| compound | system | method | Seebeck coefficient α for a doping density of 1e+18/cm³ at 600 K [uV/K] | Seebeck coefficient α for a doping density of 1e+19/cm³ at 600 K [uV/K] | Seebeck coefficient α for a doping density of 1e+20/cm³ at 600 K [uV/K] | Seebeck coefficient α for a doping density of 1e+21/cm³ at 600 K [uV/K] |
|---|---|---|---|---|---|---|
| elpasolite AlF6K2Li | mobile holes (h⁺) | HSE06 with spin–orbit coupling | 867 | 668 | 470 | 271 |